Simulation summary

LDA predicts that the (100) surface plane of In2IrO6 in Pnnm (10.0 Å slab) has a work function of 6.57 eV.
mBEEF gives the (311) surface plane of In2Rh in Fm-3m (11.4 Å slab) a work function of 4.17 eV.
r²SCAN predicts that the (100) surface plane of VNbC in Pnma (15.7 Å slab) has a work function of 3.37 eV.
MS0 predicts that the (010) surface plane of Sc2SiSe in Cmcm (10.4 Å slab) has a work function of 3.37 eV.